{"formula": "RbKDy2S4", "sg": "C2/m", "case": "-2% biaxial strain in the (001) plane", "xc": "PBE", "longest distance from K to its first shell of neighbours [Å]": 3.260, "strain normal to the (001) plane [%]": 1.081}
{"formula": "monoclinic Al₅PAs₄", "sg": "Cm", "xc": "MACE-MPA-0 (machine-learned potential)", "remark": "without LO-TO splitting", "highest zone-center phonon [cm⁻¹]": 393}
{"formula": "monoclinic Ge₃Si₇", "sg": "Cm", "xc": "r²SCAN", "computed band gap [eV]": 0.63, "experiment": "Si0.7Ge0.3 (alloy, amorphous): optical gap = 1.5 eV (film, hydrogenated (a-SiGe:H), Tauc plot)"}
{"formula": "R8 Ge", "sg": "R-3", "case": "+1% biaxial strain in the (0001) plane", "xc": "Tersoff (force field)", "energy relative to the unstrained cell [meV/atom]": 20.38, "mean in-plane stress, positive in tension [GPa]": 4.285}
{"formula": "trigonal GeSi₃C₃Sn", "sg": "P3m1", "case": "-0.75% equibiaxial strain in (10-10)", "xc": "CHGNet 0.3.0 (machine-learned potential)", "volume [Å³ per atom]": 13.9}
{"formula": "cubic barium titanate", "sg": "Pm-3m", "case": "-0.8% equibiaxial strain in (001)", "xc": "MACE-MPA-0 (machine-learned potential)", "energy relative to the unstrained cell [meV/atom]": 1.654, "mean in-plane stress, positive in tension [GPa]": -2.568}
{"formula": "orthorhombic indium monosulfide", "sg": "Pnnm", "xc": "MACE-MPA-0 (machine-learned potential)", "bulk modulus [GPa]": 30}
{"formula": "rhombohedral LaYLu₂O₆", "sg": "R32", "xc": "vdW-DF-C09", "electron effective mass [electron masses]": 0.51}
{"formula": "orthorhombic VNbO₄", "sg": "Cmmm", "case": "-1% equibiaxial strain in (100)", "xc": "AM05", "density of states within about 0.2 eV of the Fermi level [states/eV per atom]": 0.579, "spin polarisation near the Fermi level [%]": 83.19, "largest spin moment on one atom [μB]": 1.501}
{"formula": "tetragonal WMoCuAl₅", "sg": "P4/mmm", "case": "+1.5% equibiaxial strain in (110)", "xc": "EAM (force field)", "energy relative to the unstrained cell [meV/atom]": 3.384, "mean in-plane stress, positive in tension [GPa]": 2.075}
{"formula": "B2 lead selenide", "xc": "LDA", "density of states within about 0.2 eV of the Fermi level [states/eV per atom]": 0.443, "mean Fermi velocity [10⁵ m/s]": 5.710, "energy relative to the Cmcm structure [meV/atom]": 164.5}
{"formula": "rhombohedral Co₂AgCu₂", "sg": "R-3m", "xc": "PET-OMat-S (machine-learned potential)", "elastic constant C44 [GPa]": 37.19, "Poisson's ratio (Hill average)": 0.342, "longitudinal speed of sound in a polycrystal [km/s]": 4.772, "transverse speed of sound in a polycrystal [km/s]": 2.337, "elastic Debye temperature [K]": 334.6}
{"formula": "monoclinic TiTa₂NbN₄", "sg": "P2/m", "xc": "PBEsol", "density of states within about 0.2 eV of the Fermi level [states/eV per atom]": 0.431}
{"formula": "monoclinic CuFeP₂O₇", "sg": "C2", "xc": "PBEsol", "largest spin moment on one atom [μB]": 3.907}
{"formula": "monoclinic Ti₂P₂As₃I₃", "sg": "Cm", "case": "uniaxial strain ε = +3% along [010]", "xc": "PBE", "computed band gap [eV]": 0.00}
{"formula": "hexagonal Re₃Mn₃Pt₂", "sg": "P-6m2", "xc": "PBEsol", "volume [Å³ per atom]": 13.2}
{"formula": "Na2CuCl3", "sg": "P-3m1", "case": "at 12 GPa", "xc": "LAK", "computed smallest direct gap [eV]": 3.587}
{"formula": "tetragonal Pb₂SSe", "sg": "P4/mmm", "case": "+2% [001] uniaxial strain, lateral dimensions fixed", "xc": "PBEsol", "lowest optical phonon at the zone centre (negative if imaginary) [cm⁻¹]": -50.42}
{"formula": "tetragonal PbCaSn₂O₆", "sg": "P4/mmm", "case": "pressurized to 12 GPa", "xc": "PBE", "change in volume [%]": -6.714}
{"formula": "scheelite-type potassium pertechnetate", "sg": "I4₁/a", "case": "pressurized to 9 GPa", "xc": "HSE06", "computed band gap [eV]": 4.48}
{"formula": "orthorhombic CdInGaO₄", "sg": "Imma", "case": "-2.25% (100) biaxial strain, out-of-plane dimension fixed", "xc": "PBE", "hole mass (harmonic mean over directions) [m_e]": 1.365, "mean in-plane stress, positive in tension [GPa]": -8.340}
{"formula": "orthorhombic MnFe₂CoNi₈", "sg": "Pmmm", "xc": "LDA", "volume [Å³ per atom]": 10.3}
{"formula": "monoclinic CoAu₂Cu", "sg": "C2/m", "case": "applied [100]–[010] shear of +6.75%", "xc": "PBE", "magnetic moment [μB per atom]": 0.43}
{"formula": "orthorhombic GeSnO₃", "sg": "Amm2", "xc": "HSE03", "computed smallest direct gap [eV]": 3.255}